Simulation summary

Formula & System & Method & Remark & Result \\
\hline
CH$_3$OH adsorbed on the N/Ti-terminated TiN(100) surface & - & rev-vdW-DF2 & - & zero-point energy change on adsorption 0.06 eV; net Bader charge on the adsorbate -0.02 e; work function change on adsorption (one adsorbate per 1.07 nm²) -0.43 eV; highest harmonic wavenumber of the adsorbate 3554 cm-1 \\
PCl3 adsorbed on bare NiAl(110) & coverage 1.08 per nm², intact & r2SCAN+rVV10 & this method missed its lab check; at best metastable, as a reacted form is lower in r2SCAN+rVV10 & adsorption energy (negative if bound) -1.31 eV \\